First-principles data

a-Si3N4 with 4.3 NH2 sites and 4.3 NH sites per nm² of surface, C atom (bonded to 3 H and N; one of 8 alike) of intact adsorbed Ti(NMe2)4, coverage 0.86 per nm² by r2SCAN ΔSCF on r2SCAN+rVV10 geometries (remark: not checked against measurements; one small patch, and a learned potential made the glass; the surface is metastable, as it has a lower form; partly dissociated, with a bond stretched by over 18%; a bond of the surface opens) => core-level C 1s binding-energy shift (relative to C bonded to 3 H and N in gaseous Ti(NMe2)4) -0.88 eV, initial-state part of the C 1s shift (relative to C bonded to 3 H and N in gaseous Ti(NMe2)4) 0.13 eV, final-state (screening) part of the C 1s shift (relative to C bonded to 3 H and N in gaseous Ti(NMe2)4) -1.01 eV
(2×1)-reconstructed Si(100) surface with one Si–OH and one Si–H per dimer, all Si–OH on the same side of the row, C atom (in a molecule with no bond to the surface; bonded to 2 H, O and C) of intact adsorbed EtOH, coverage 0.85 per nm² by PBEsol ΔSCF on r2SCAN+rVV10 geometries (remark: not checked against measurements) => core-level C 1s binding-energy shift (relative to C bonded to 2 H, O and C in gaseous EtOH) -1.53 eV
clean Ru(0001) surface, C atom (bonded to 2 C and N, and to Ru of the surface; C-C 1.42 to 1.44 Å, C-N 1.42 Å, C-surface Ru 2.35 Å) of intact adsorbed benzotriazole, coverage 0.99 per nm² by r2SCAN ΔSCF on r2SCAN+rVV10 geometries (remark: not checked against measurements) => core-level C 1s binding-energy shift (relative to C bonded to N and 2 C in gaseous benzotriazole, 1.36, 1.39 and 1.41 Å from its heavy neighbours, after adding the adsorbate-free surface's work function) -1.23 eV, initial-state part of the C 1s shift (relative to C bonded to N and 2 C in gaseous benzotriazole, 1.36, 1.39 and 1.41 Å from its heavy neighbours, after adding the adsorbate-free surface's work function) 1.90 eV, final-state (screening) part of the C 1s shift (relative to C bonded to N and 2 C in gaseous benzotriazole, 1.36, 1.39 and 1.41 Å from its heavy neighbours, after adding the adsorbate-free surface's work function) -3.13 eV
bare RuAl(110), C atom (bonded to H, O and 2 C) of intact adsorbed iPrOH, coverage 1.00 per nm² by PBEsol ΔSCF on r2SCAN+rVV10 geometries (remark: not checked against measurements) => core-level C 1s binding-energy shift (relative to C bonded to H, O and 2 C in gaseous iPrOH, after adding the adsorbate-free surface's work function) -0.75 eV
SiO2 (amorphous, 4.1 surface F per nm²), C atom (in C2H4O; bonded to H, O and C, and to O of the surface) of reacted MeCHO (inserted into a surface Si-O bond), coverage 0.69 per nm² by HSE06 ΔSCF on r2SCAN+rVV10 geometries (remark: not checked against measurements; one small patch, and a learned potential made the glass; the surface is metastable, as it has a lower form; other products may be lower) => core-level C 1s binding-energy shift (relative to C bonded to H, O and C in gaseous MeCHO) 0.40 eV
bare (10-10) face of AlN, C atom (in C5H7O2; bonded to 2 C and O) of reacted acetylacetone (enol) (split into C5H7O2 (on Al and N) and H (on N)), coverage 1.08 per nm² by r2SCAN ΔSCF on r2SCAN+rVV10 geometries (remark: not checked against measurements; other products may be lower) => core-level C 1s binding-energy shift (relative to C bonded to O and 2 C in gaseous Hacac, 1.31, 1.38 and 1.49 Å from its heavy neighbours) -2.57 eV, initial-state part of the C 1s shift (relative to C bonded to O and 2 C in gaseous Hacac, 1.31, 1.38 and 1.49 Å from its heavy neighbours) -1.26 eV, final-state (screening) part of the C 1s shift (relative to C bonded to O and 2 C in gaseous Hacac, 1.31, 1.38 and 1.49 Å from its heavy neighbours) -1.31 eV
Al2O3 (amorphous, 7.2 surface F per nm²), C atom (bonded to 3 H, and to Al of the surface) of intact adsorbed AlMe3, coverage 0.90 per nm² by HSE06 ΔSCF on r2SCAN+rVV10 geometries (remark: not checked against measurements; one small patch, and a learned potential made the glass; the surface is metastable, as it has a lower form; partly dissociated, with a bond stretched by over 18%; at best metastable, as a reacted form is lower; a bond of the surface opens) => core-level C 1s binding-energy shift (relative to C bonded to 3 H and Al in gaseous AlMe3) 1.13 eV
clean Ir(111) surface, C atom (in C10H8Ru; bonded to H, 2 C and Ru; C-C 1.42 to 1.45 Å, C-Ru 2.21 Å; one of 4 alike) of reacted RuCp2 (split into C10H8Ru (on Ir) and 2 × H (on Ir)), coverage 0.98 per nm² by RPBE ΔSCF on r2SCAN+rVV10 geometries (remark: not checked against measurements; other products may be lower) => core-level C 1s binding-energy shift (relative to C bonded to H, 2 C and Ru in gaseous RuCp2, after adding the adsorbate-free surface's work function) -0.27 eV
polar-face SiO2/4H-SiC interface model 3, C atom (bonded to 3 Si at 1.88 Å; 0.0 Å from the defect's centre; 0.4 Å into the amorphous SiO2 from the interface at the Si face (0001) of 4H-SiC) at a C dangling bond (backed by three Si, a C adatom on the hollow site) (charge -1; 0.4 Å into the amorphous SiO2 from the interface at the Si face (0001) of 4H-SiC) in a stack by PBEsol ΔSCF on HSE06 geometries (remark: atoms' shifts narrowly missed their lab check; one small model of the interface; includes this model's interface dipole) => core-level C 1s binding-energy shift (relative to the mean line inside the 4H-SiC without the defect) -1.80 eV, initial-state part of the C 1s shift (relative to the mean line inside the 4H-SiC without the defect) -1.20 eV, final-state (screening) part of the C 1s shift (relative to the mean line inside the 4H-SiC without the defect) -0.60 eV
clean W(110) surface, C atom (bonded to H and 2 C, and to 2 W of the surface; one of 2 alike) of intact adsorbed pyrrole, coverage 0.88 per nm² by RPBE ΔSCF on r2SCAN+rVV10 geometries (remark: not checked against measurements) => core-level C 1s binding-energy shift (relative to C bonded to H and 2 C in gaseous pyrrole, after adding the adsorbate-free surface's work function) -0.76 eV
HfO2(-111) (monoclinic, hydroxylated, 2.3 terminal OH nm⁻² + 2.3 bridging OH nm⁻²), C atom (in C9H17HfN2O3; bonded to H, 2 C and Hf; C-C 1.42 to 1.52 Å, C-Hf 2.43 Å; one of 2 alike) of the adsorbed product of the step O-Hf(C5H5)(NMe2)2* + O3 → O-Hf(NMe2)2(C5H5O3)* (earlier: HfCp(NMe2)3 binds at O-H and loses NMe2 as HNMe2), coverage 0.76 per nm² by PBEsol ΔSCF on r2SCAN+rVV10 geometries (remark: not checked against measurements; the product may have lower forms) => core-level C 1s binding-energy shift (relative to C bonded to H, 2 C and Hf in gaseous HfCp(NMe2)3) -1.09 eV
clean C54-TiSi2(001) slab, C atom (bonded to 2 H, C and S) of intact adsorbed EtSH, coverage 0.64 per nm² by PBEsol ΔSCF on r2SCAN+rVV10 geometries (remark: not checked against measurements; the thin slab distorts; the surface is metastable, as it has a lower form) => core-level C 1s binding-energy shift (relative to C bonded to 2 H, C and S in gaseous EtSH, after adding the adsorbate-free surface's work function) -2.05 eV